According to ωB97M-V//r2SCAN+rVV10, the reaction Al(hfac)3* → Al vacancy + Al(hfac)3(g) at a top Al atom (originally bonded to 6 F) on alpha-AlF<sub>3</sub> (01-12), 6-fold coordinated site (cell area 1.92 nm²) (remark: not checked against measurements; a state may be metastable) has an energy change on desorption of the etch product of 3.62 eV.
At the HSE06-D3(BJ)//r2SCAN+rVV10 level, the reaction Zr(NMe2)* + 3 F* → Zr vacancy + ZrF3(NMe2)(g) at a top Zr atom (originally bonded to 6 F) on amorphous-phase ZrF<sub>4</sub> (cell area 1.39 nm²) (remark: not checked against measurements; one site of one small amorphous model) shows an energy change on desorption of the etch product of 3.14 eV.